compound & case & theory & remark & result \\
\hline
aqueous cleavage of the Ge-Si bond of GeH2-Si on an edge of a ten-atom cage cut from silicon and capped with H, as on a (100) face, with Si elsewhere (a cluster model of SiGe) by HF2⁻ & adduct-free direct pathway, 1 M etchant, 3 added explicit waters & LC-ωPBE-D3(BJ)/SMD//B3LYP-D4 & this method missed its lab check; ωB97M-V's barriers for Ge and SiGe are far above those from measured etch rates & Gibbs energy barrier at 25 °C (largest rise from the reactants or any minimum reached first) 172.7 kJ/mol; log10 of the Eyring rate per bond in s⁻¹ (25 °C, 1 mol/L of etchant) -17.5 \\
Si-N bond breaking by H2O in the water-solvated Si(CH3)2(NH2)-NHSiH3 cluster model of SiCN & associative mechanism, in pure water, 3 extra water molecules treated explicitly & PBE0-D3(BJ)/SMD//B3LYP-D4 & this method missed its lab check; rough, as its top isn't a saddle; ωB97M-V's Si-N barriers are far below those from measured etch rates & Gibbs energy barrier at 25 °C (largest rise from the reactants or any minimum reached first) 79.5 kJ/mol; log10 of the Eyring rate per bond in s⁻¹ (25 °C, in pure water) -1.1 \\
the aqueous cleavage of the Si-H bond of Si(CH3)3-H (a cluster model of hydrogen-rich SiC or SiCO) by OH⁻ & 3 further explicit waters, etchant at 1 mol/L, associative path & ωB97M-V/SMD//B3LYP-D4 & this method missed its lab check & Gibbs energy barrier at 25 °C (largest rise from the reactants or any minimum reached first) 80.4 kJ/mol; log10 of the Eyring rate per bond in s⁻¹ (25 °C, 1 mol/L of etchant) -1.3; log10 of the second-order Eyring rate constant per bond in L mol⁻¹ s⁻¹ (25 °C, dilute limit) -1.3 \\
the aqueous oxidation of the Si-Si bond of Si(OH)2-Si on an edge of a ten-atom cage cut from silicon and capped with H, as on a (100) face (a cluster model of silicon) by H2O2 with F⁻ & 3 further explicit waters, etchant at 1 mol/L, its parts already together, multistep oxidation & ωB97M-V/C-PCM//B3LYP-D4 & this method missed its lab check & Gibbs energy barrier at 25 °C (largest rise from the reactants or any minimum reached first) 58.2 kJ/mol; log10 of the Eyring rate per bond in s⁻¹ (25 °C, 1 mol/L of preassociated etchant) 2.6 \\
Ge–Si bond oxidation by aqueous H2O2/HF in the Ge(OH)3-SiH3 cluster model of SiGe & 3 additional explicit water molecules, 1 M preassociated etchant, stepwise oxidation & ωB97M-V/SMD//B3LYP-D4 & this method missed its lab check; ωB97M-V's barriers for Ge and SiGe are far above those from measured etch rates & Gibbs energy barrier at 25 °C (largest rise from the reactants or any minimum reached first) 84.6 kJ/mol; log10 of the Eyring rate per bond in s⁻¹ (25 °C, 1 mol/L of preassociated etchant) -2.0 \\
peroxyacetic acid/HF oxidation of the Ge-Ge bond in GeH2(OH)-GeH3, a cluster model of germanium, in water & 3 additional explicit water molecules, 1 M preassociated etchant, stepwise oxidation & PBE0-D3(BJ)/SMD//B3LYP-D4 & this method missed its lab check; ωB97M-V's barriers for Ge and SiGe are far above those from measured etch rates & Gibbs energy barrier at 25 °C (largest rise from the reactants or any minimum reached first) 95.6 kJ/mol; log10 of the Eyring rate per bond in s⁻¹ (25 °C, 1 mol/L of preassociated etchant) -4.0 \\
aqueous reaction of OH⁻ and N(CH3)4⁺ with Si(NH2)2(OH)-N(SiH3)2 (a model cluster for Si3N4) that breaks the Si–N bond & reactants plus 3 explicit H2O, preformed etchant complex conc. 1 M, associative mechanism, alt. to lowest path found & ωB97M-V/C-PCM//B3LYP-D4 & this method missed its lab check; ωB97M-V's Si-N barriers are far below those from measured etch rates & Gibbs energy barrier at 25 °C (largest rise from the reactants or any minimum reached first) 58.8 kJ/mol \\
Si–P bond cleavage of the SiH2(OH)–PH2 cluster (P-doped Si model) by NH2O⁻ in water & 1 M etchant, 3 more waters treated explicitly, associative channel & PBE0-D3(BJ)/SMD//B3LYP-D4 & this method missed its lab check & Gibbs energy barrier at 25 °C (largest rise from the reactants or any minimum reached first) 35.2 kJ/mol; log10 of the Eyring rate per bond in s⁻¹ (25 °C, 1 mol/L of etchant) 6.6 \\
Si-F cleavage reaction between the OH⁻ anion and halogen-etched silicon in aqueous media (cluster model: Si(SiH3)3-F) & 1 M etchant, 6 more waters treated explicitly, associative channel & PBE0-D3(BJ)/SMD//B3LYP-D4 & this method missed its lab check & Gibbs energy barrier at 25 °C (largest rise from the reactants or any minimum reached first) 15.6 kJ/mol; log10 of the Eyring rate per bond in s⁻¹ (25 °C, 1 mol/L of etchant) 10.1 \\
aqueous reaction of H3PO4 with HfF3-NH2 (a model cluster for the oxidised surface of hafnium nitride) that breaks the Hf–N bond & pathway with the entering group first bound to the metal, at 1 M etchant with 3 more explicit waters & r2SCAN-D4/SMD//B3LYP-D4 & this method missed its lab check; the metal has fewer neighbors than in many solids, so may react far more easily than its film; the metal may hold too few waters; ωB97M-V's barriers on metals are below measured ones & Gibbs energy barrier at 25 °C (largest rise from the reactants or any minimum reached first) 49.5 kJ/mol; log10 of the Eyring rate per bond in s⁻¹ (25 °C, 1 mol/L of etchant) 4.1 \\
aqueous cleavage of the Si-O bond of Si-OH at a bridgehead of the cage Si(OSiH2O)3SiH (a cluster model of SiO2) by water & alt. to lowest path found, associative mechanism, pure H₂O, 3 additional explicit H₂O & ωB97M-V/C-PCM//B3LYP-D4 & this method missed its lab check & Gibbs energy barrier at 25 °C (largest rise from the reactants or any minimum reached first) 97.0 kJ/mol \\
aqueous Si-N scission of Si(NHSiH3)(NH2)2-NH2 (SiN cluster model) by 2 HF & microsolvated by 3 additional H2O, c(preassociated etchant) = 1 mol/L, associative path & ωB97M-V/SMD//B3LYP-D4 & this method missed its lab check; ωB97M-V's Si-N barriers are far below those from measured etch rates & Gibbs energy barrier at 25 °C (largest rise from the reactants or any minimum reached first, even off the path) 42.6 kJ/mol; log10 of the Eyring rate per bond in s⁻¹ (25 °C, 1 mol/L of preassociated etchant) 5.3 \\
the aqueous cleavage of the Si-O bond of SiH(CH3)2-OSiH3 (a cluster model of a silylated oxide or low-k film) by water (helped by H3PO4) & 3 further explicit waters, etchant at 1 mol/L, associative path & ωB97M-V/C-PCM//B3LYP-D4 & this method missed its lab check & Gibbs energy barrier at 25 °C (largest rise from the reactants or any minimum reached first) 106.5 kJ/mol; log10 of the Eyring rate per bond in s⁻¹ (25 °C, 1 mol/L of etchant) -5.9 \\
Si–Ge bond oxidation by aqueous H2O2/NH3 in the SiH3-GeH3 cluster model of SiGe & 3 explicit H2O added, c(etchant) = 1 mol/L, etchant parts already associated, alternative path other than the lowest, multistep oxidation & PBE0-D3(BJ)/SMD//B3LYP-D4 & this method missed its lab check; the vibrations don't confirm a saddle; ωB97M-V's barriers for Ge and SiGe are far above those from measured etch rates & Gibbs energy barrier at 25 °C (largest rise from the reactants or any minimum reached first) 94.0 kJ/mol \\
acidic Ta–N hydrolysis of TaO(OH)2-NHTaO(OH)2 (oxidized Ta nitride surface cluster) with H3O⁺(aq) & with 3 extra water molecules treated explicitly, 1 mol L⁻¹ etchant, via hydrolysis & ωB97M-V/SMD//B3LYP-D4 & this method missed its lab check; the metal has fewer neighbors than in many solids, so may react far more easily than its film; the metal may hold too few waters; ωB97M-V's barriers on metals are below measured ones; forms with a further bridge, which can be much lower, were left out & Gibbs energy barrier at 25 °C (largest rise from the reactants or any minimum reached first) 48.8 kJ/mol; log10 of the Eyring rate per bond in s⁻¹ (25 °C, 1 mol/L of etchant) 4.2 \\
F⁻-mediated splitting of InCl2(H2O)-NHIn(OH)2(H2O) (InN model cluster) at its In–N bond under aqueous conditions & pathway with the entering group first bound to the metal, at 1 M etchant with 3 more explicit waters & ωB97M-V/C-PCM//B3LYP-D4 & this method missed its lab check; the metal has fewer neighbors than in many solids, so may react far more easily than its film; the metal may hold too few waters; ωB97M-V's barriers on metals are below measured ones; forms with a further bridge, which can be much lower, were left out & Gibbs energy barrier at 25 °C (largest rise from the reactants or any minimum reached first) 73.1 kJ/mol; log10 of the Eyring rate per bond in s⁻¹ (25 °C, 1 mol/L of etchant) 0.0 \\